Calculated properties

monoclinic hafnium(IV) oxide (space group P21/c), (Al_Hf–Sr_Hf) defect complex by HSE (remark: the host may rearrange around Al_Hf–Sr_Hf(+1); a lower state of Al_Hf–Sr_Hf(+1) may be missing; the host may rearrange around Al_Hf(+1); the host may rearrange around Sr_Hf(+2)) => binding energy of the complex (positive if bound) for Fermi level at the host's own trapped hole's level 0.65 eV